the gas-phase reaction SeBr2 → SeBr + Br
functional: a collision-limit estimate on ωB97M-V//PBE0-D3(BJ)
remark: not checked against measurements
log10 of an upper bound on the high-pressure rate constant in s⁻¹ (200 °C): -4.6
log10 of an upper bound on the high-pressure rate constant in s⁻¹ (300 °C): -1.0
log10 of an upper bound on the high-pressure rate constant in s⁻¹ (400 °C): 1.4

bare Ru(0001) facet, reaction Cl* + SiH3* → SiH3Cl (ligand's removal by a reducing agent's fragment; following SiH3Cl → SiH3* + Cl*; the grafted Si is bonded to three Ru of the surface), lateral cell area of 1.01 nm²
functional: r2SCAN+rVV10
remark: not checked against measurements; other bonds change too
activation barrier (from the start of the path): 0.93 eV
reverse barrier (from the adsorbed products): 0.14 eV

Mg_4 cluster adsorbed on Cu(111), most favorable adsorption geometry found, cluster unreacted with the surface
functional: PBEsol
remark: the same calculation in r2SCAN+rVV10 missed its lab check; the program warned about an electronic state
energy to detach one atom as an isolated adatom: -0.10 eV

gas-phase dissociative ionization e⁻ + ZrCpCl2 → ZrCpCl + Cl⁺ + 2 e⁻
functional: B2GP-PLYP-D3(BJ)//ωB97X-D3(BJ)
remark: not checked against measurements
thermochemical threshold energy at 0 K: 18.05 eV

m-hafnium(IV) oxide, H_i-C_O pair, 3-fold Hf-coordinated O site, mean distance 2.08 Å, total magnetic moment 0 μB for q = +3 and 1 μB for q = +2, metastable configuration for q = +3
functional: r2SCAN
remark: it has rearranged away from the named sites; one charge is never the lowest (negative U); the carrier changes its orbital on the way; one vibration describes it poorly; from an extrapolated curve; such barriers missed their lab check, and real ones can be far lower
classical capture barrier from the configuration-coordinate curves (electron capture at charge +3): 0.06 eV

W (110), bare, reaction Hf(MeCp)2Me(OMe) → Hf(MeCp)2(OMe)* + Me* (Hf(MeCp)2Me(OMe) = methoxo(methyl)bis(methylcyclopentadienyl)hafnium) at a full inhibitor layer of pyridine (bound by pyridine → C5H4N* + ½ H2; 4.7 per nm²), less one molecule per cell,, slab cell with a surface area of 1.48 nm²
functional: r2SCAN+rVV10
remark: not checked against measurements
transition-state energy (relative to the separated reactants): 0.94 eV
activation barrier (from the adsorbed state): 1.96 eV
shift of the transition-state energy by the inhibitor (inhibited less uninhibited surface, each at its best site): 4.02 eV

gas-phase electron-impact dissociative ionization e + RuCl2(CO)2 → RuCl2(CO)⁺ + CO + 2e
functional: CCSD(T)//ωB97X-D3(BJ)
remark: not checked against measurements; a ground state's spin is unsure
thermochemical threshold energy at 0 K: 10.84 eV

GaN (gallium mononitride), Ag_Ga defect, total magnetic moment 3 μB for q = +1 and 2 μB for q = 0
functional: r2SCAN
remark: such energies were too low in their lab check
vertical emission energy if radiative (electron capture at charge +1): 1.75 eV
vertical photoionization energy (hole release from charge +1): 0.62 eV

gas-phase dissociative ionization e⁻ + Ru(CO)4(SMe2) → Ru(CO)4⁺ + Me2S + 2 e⁻
functional: ωB97M-V//ωB97X-D3(BJ)
remark: not checked against measurements; far from the other functionals
thermochemical threshold energy at 0 K: 8.20 eV

Al-terminated θ-CuAl2(110) / CsCl-type RhAl(110) junction, stacking from bottom to top, 5:8 coincidence cell, strain ≤ 0.4%, close-packed rows rotated by 22° from one crystal to the next
functional: LAK + Landauer transport
remark: the same calculation in r2SCAN missed its lab check on sharp joins of pure metals; an idealized interface
specific resistance: 2.95 fΩ m²
mean electron reflection probability (incident from the lower CuAl2): 76.3 %
mean electron reflection probability (incident from the upper RhAl): 46.7 %
Landauer conductance per area: 0.2084 ×10¹⁵ S/m²

methylated amorphous SiO2 with 2.8 Si-CH3/nm² and 1.4 OH/nm² (model of SiOCH), reaction [C4H9O3P]H* + Ru(EtCp)(dmpd) → [C4H9O3P]Ru(EtCp)* + Hdmpd (Ru(EtCp)(dmpd) = (2,4-dimethylpentadienyl)(ethylcyclopentadienyl)ruthenium) at a full inhibitor layer of butylphosphonic acid (bound by BuPO3H2 + OH* → PC4H10O3* + H2O; 0.7 per nm²), slab cell with a surface area of 1.45 nm²
functional: r2SCAN+rVV10
remark: one patch of a glass that a learned potential made; the slab may have a lower form
Bader charge of the reacting H atom at the transition state: 0.37 e
Bader charge of the reacting Ru atom at the transition state: 0.84 e
Bader charge of the reacting C atom at the transition state: -0.21 e

amorphous InGaZnO4 with a low mass density of 5.24 g cm⁻³, O atom (bonded to 1 In, 1 Ga and 1 Zn; 3.60 Å from the defect) at an O vacancy (charge 0; the missing O was bonded to 1 In and 3 Zn; nearest metals Zn at 1.8 Å, In at 1.9 Å, Zn at 2.3 Å and Zn at 2.7 Å)
functional: r2SCAN
remark: not checked against measurements; a learned potential made the glass; with the core hole its sign may differ
initial-state O 1s binding-energy shift (relative to its element's mean in the defect-free film): -0.78 eV
initial-state O 1s binding-energy shift (relative to the same atom without the defect): -0.24 eV

the gas-phase ion-pair formation e⁻ + GeH(vinyl) → Ge(vinyl)⁺ + H⁻ + e⁻
functional: B2GP-PLYP-D3(BJ)//ωB97X-D3(BJ)
remark: not checked against measurements
thermochemical threshold energy at 0 K: 9.16 eV

amorphous HfO2 film on amorphous In3GaZn2O8, O vacancy with added F (charge +1; 0.6 Å into the amorphous In3GaZn2O8 from the interface; nearest its centre are F at 0.0 Å, Zn at 2.0 Å and Hf at 2.2 Å) in a stack
functional: PBEsol on HSE06 geometries
remark: atoms' shifts narrowly missed their lab check; one small model of the interface; includes a wider rearrangement of the stack
initial-state O 1s binding-energy shift caused by the defect (one atom 3.7 Å from the defect's centre): 0.05 eV
initial-state Zn 2p binding-energy shift caused by the defect (one atom 3.7 Å from the defect's centre): 0.05 eV
initial-state Hf 4f binding-energy shift caused by the defect (one atom 3.8 Å from the defect's centre): 0.15 eV
initial-state Zn 2p binding-energy shift caused by the defect (one atom 3.9 Å from the defect's centre): -0.10 eV

polar o-HfO2 co-doped on the cation sublattice with La (6.25%) and Nb (6.25%), (001) film, 0% biaxial strain, one Hf28La2Nb2O64 SQS
functional: PBEsol
remark: not checked against measurements
lattice constant a: 5.252 Å
lattice constant b: 5.056 Å
lattice constant c: 5.078 Å

gaseous InMe(hfac)⁻, singlet, anion of: (hexafluoroacetylacetonato)(methyl)indium
functional: r2SCAN-D4//ωB97X-D3(BJ)
electronic energy of the triplet relative to the singlet: 0.35 eV

SiI2OCH(CH2N(CH3)2)(CH3) adsorbed on Si-terminated NiSi2(111)
functional: rev-vdW-DF2
net Bader charge on the adsorbate: -0.21 e
work function change on adsorption (one adsorbate per 1.54 nm²): -0.60 eV
highest harmonic wavenumber of the adsorbate: 3089 cm-1

amorphous In-Ga oxide (In:Ga = 1:1), H atom (neighbours Ga at 1.54 Å (which has 3 O); nearest O at 2.66 and 2.68 Å) at an O vacancy holding one H (charge -1; as H on metal; the missing O was bonded to 2 In and 1 Ga; nearest metals In at 1.8 Å, In at 2.1 Å, Ga at 2.1 Å, In at 3.7 Å and Ga at 3.7 Å)
functional: r2SCAN
remark: such values missed their lab check, which had only other elements; a learned potential made the glass; metals trap two of the electrons, and in HSE06 such forms are almost never as stable as charge +1
quadrupole coupling C_Q of ²H: 0.082 MHz
field-gradient asymmetry η: 0.08

MgO (space group Fm-3m), Ge on Mg's site, neutral, 1e20 defects/cm³
functional: PBEsol (partly with r2SCAN force constants) + T-matrix and Boltzmann transport
remark: the same calculation in r2SCAN missed its lab check
reduction of the lattice thermal conductivity at 300 K: 24 %
added thermal resistivity at 300 K: 5.8 m K/kW

gas-phase dissociative electron attachment e⁻ + GeMe(OMe) → Ge(OMe)⁻ + CH3
functional: ωB97M-V//ωB97X-D3(BJ)
remark: not checked against measurements
thermochemical threshold energy at 0 K: 2.19 eV

bare TiN(100), reaction MoF6 → MoF6* (between the inhibitors) at a full inhibitor layer of butanal (bound by butanal → C4H7O* + ½ H2; 5.6 per nm²), 1.78 nm² cell, gas at 10 Pa
functional: transition-state theory on rev-vdW-DF2//r2SCAN+rVV10
remark: not checked against measurements; from a constrained structure, not a true saddle; the adsorbed precursor is ionized, so this holds only at about one per cell; the top may be a constrained point on the way into the layer; with estimated vibrations
log10 of the net rate per site in s⁻¹, ignoring competing reactions (250 °C): 2.0
log10 of the net rate per site in s⁻¹, ignoring competing reactions (400 °C): 1.7
log10 of the net rate per site in s⁻¹, ignoring competing reactions (550 °C): 0.2

the gas-phase reaction AsCl2(NH2) → AsCl2 + NH2
functional: a collision-limit estimate on r2SCAN-D4//PBE0-D3(BJ)
remark: not checked against measurements
log10 of an upper bound on the high-pressure rate constant in s⁻¹ (200 °C): -12.3
log10 of an upper bound on the high-pressure rate constant in s⁻¹ (300 °C): -7.1
log10 of an upper bound on the high-pressure rate constant in s⁻¹ (400 °C): -3.4

Ga2O3 (amorphous), O atom (neighbours Ga at 1.88 Å (which has 5 O), Ga at 1.89 Å (5 O), Ga at 1.91 Å (5 O)), quenched sample no. 4, free of defects
functional: LAK ΔSCF on r2SCAN geometries
remark: not checked against measurements; a learned potential made the glass
core-level O 1s binding-energy shift (relative to its element's mean in the defect-free film): 0.08 eV

monoclinic ordered Ga0.125Al0.875N (space group Cm, #8), Ru_Ga defect, ordered phase of the alloy
functional: r2SCAN
distance from the Ru atom to its nearest neighbour, N (charge 0): 2.03 Å
displacement of the Ru atom from the lattice site (charge 0): 0.23 Å
distance from the Ru atom to its nearest neighbour, N (charge -2): 2.13 Å
displacement of the Ru atom from the lattice site (charge -2): 0.28 Å